Computed values

HSEsol run on tetragonal Ca3MgIn4 (110) surface (#123), 10.5 Å thick film finished: calculated band gap = 0.00 eV
HSE06 run on monoclinic ordered Mg0.75Hg0.25Se0.75Te0.25 (#6) finished: calculated band gap = 1.80 eV
HSEsol run on Co2Ni3 (I4/mmm) finished: calculated band gap = 0.00 eV
HSE06 run on tetragonal Tl2ZnF4 (100) surface (#139), 10.3 Å thick film finished: calculated band gap = 4.30 eV
HSE06 run on monoclinic CsMoO3 (#11) finished: calculated band gap = 2.98 eV
HISS run on Fe5CoNi4 (P4/m), (110) surface, 7.9 Å film finished: calculated band gap = 0.00 eV
BLYP+D3 run on trigonal HgZn2Se2Te (11-20) surface (#156), 8.4 Å thick film finished: calculated band gap = 1.42 eV
r2SCAN run on hexagonal Cu5Al (10-10) surface (#189), 11.5 Å thick film finished: calculated band gap = 0.00 eV
HSE06 run on hexagonal MgLaAg (#189) finished: calculated band gap = 0.00 eV
LDA run on orthorhombic CdHg2SeTe2 (100) surface (#44), 4.5 Å thick film finished: calculated band gap = 1.19 eV
HISS+SOC run on MgZn2P2, (11-20) slab, roughly 8 angstroms thick, using the ordered phase's crystallographic axes, outermost zinc atoms replaced by beryllium finished: calculated band gap = 2.22 eV
r2SCAN run on hexagonal BaO (10-10) surface (#194), 15.6 Å thick film finished: calculated band gap = 2.08 eV [expt.: bulk BaO (cubic, Fm-3m): band gap 3.8 eV (300 K)]